Calculated properties

Crystal  Symmetry  Functional  Remark  Mixing enthalpy with respect to P-3m1 Co2AlSi2 and P-3m1 Co2AlGe2 [meV per atom]
Co2AlSiGe  No. 8  mBEEF  doubtful: it includes the strain energy of another functional's geometry  14.29